Simulation summary

reactant complex of the gas-phase reaction MoH2Cp2 + SiH(OSiH3)3 → MoH(Si(OSiH3)3)Cp2 + H2, singlet; second reactant: a molecular model of a hydride; surface modeled: silica by PBE0-D3(BJ)//ωB97X-D3(BJ) (remark: not checked against measurements) → enthalpy at 298 K relative to the separated reactants -30.4 kJ/mol
monoclinic HfO2 (P21/c), F on O's site next to Lu on Hf's site, charge -1, spin 1/2, on the O site with 3 Hf at a mean 2.08 Å, about C1 symmetry, nucleus: Hf with 7 O at 2.07 to 2.25 Å, 3.2 Å from the atom with the most spin by HSE06 (remark: hardly checked against measurements for such a metal; the orbital term is left out, and may be large; the isotropic part lacks core polarization) → principal ¹⁷⁷Hf hyperfine value (smallest in size) -6.87 MHz, principal ¹⁷⁷Hf hyperfine value (middle in size) -23.7 MHz, principal ¹⁷⁷Hf hyperfine value (largest in size) -25.9 MHz
the reaction Mo((CH3)3CN)2(N(CH3)2)2* → Mo(CH3C(CH2)(CH3)N)((CH3)3CN)(N(CH3)2)2* + H* on Mo(110) precovered with 24.0 B per nm², 1.75 nm² cell by optB88-vdW//rev-vdW-DF2 (remark: the same calculation in rev-vdW-DF2 missed its lab check on clean surfaces' barriers; the barrier may be far too high, as the path may not begin at the reactant's lowest pose; the search may have missed a lower arrangement of the layer) → activation barrier from the adsorbed reactant 2.08 eV, energy of the transition state relative to the gas-phase reactant -2.22 eV, energy of the transition state less that on the clean surface, both relative to the gas 1.60 eV
ScAl (Pm-3m), Mg migration by the vacancy mechanism, on Sc's site, paired with a vacancy of Sc by r²SCAN (remark: this method missed its lab check; the whole cell distorts, so it may depend on the cell's size; an upper bound) → activation energy of diffusion at a fixed vacancy concentration 1.59 eV
ordered AlSb₀.₁₂₅As₀.₈₇₅ (F4̄3m), Ir dopant on an Al site, ordered alloy, 16e Wyckoff site, mixed As3Sb1 coordination shell, average bond length 2.49 Å by r²SCAN with HSE06 band edges (remark: spin-orbit coupling matters here, and is left out; less sure for a partly filled d or f shell) → transition level above valence band (+1/0) 0.78 eV, transition level below conduction band (+1/0) 0.88 eV, transition level above valence band (0/-1) 1.35 eV, transition level below conduction band (0/-1) 0.31 eV
crystalline AlSb (F-43m) containing 6.25 O_Sb impurities per hundred Sb sites (1.1×10²¹ cm⁻³), periodic charge-neutral dopants, lattice of the undoped crystal from vdW-corrected r2SCAN (rVV10), site point group 3m, no spin-orbit coupling by r²SCAN (remark: not checked against measurements) → magnetic moment per dopant 0.99 μB, magnetic moment on O 0.04 μB, magnetic moment on O's neighbors 0.16 μB
m-zirconia, Tc dopant on a Zr site, charge +1, spin 1, about C1 symmetry, nucleus: O with 1 Tc at 1.92 Å and 2 Zr at 2.16 to 2.23 Å, 1.92 Å from the atom with the most spin by HSE06 → net p spin on the atom (in its PAW sphere) 0.050 electrons
reaction NH₃* → NH₂* + H* on Ru/Si-terminated CsCl-type RuSi(110) precovered with 6.2 N per nm², A = 0.97 nm² by harmonic transition-state theory on optB88-vdW//rev-vdW-DF2 (remark: the same calculation in rev-vdW-DF2 missed its lab check on clean surfaces' barriers; the surface itself rearranges; any barrier to entering the layer is left out) → log10 of the reaction probability per collision from the gas (300 °C, if the layer doesn't block it) -2.0